Simulation summary

[DFT (r2SCAN)] orthorhombic RhNiFeV (Pmmm): ΔH_f = -0.3 eV/atom
[r2SCAN+rVV10] triclinic C6H6CdINO3 (P-1): ΔH_f = -0.5 eV/atom
[r2SCAN+rVV10] monoclinic Rb2GeOSeS (C2/m): ΔH_f = -1.4 eV/atom
[DFT (r2SCAN)] orthorhombic Mn12Ta (Fmm2): ΔH_f = 0.1 eV/atom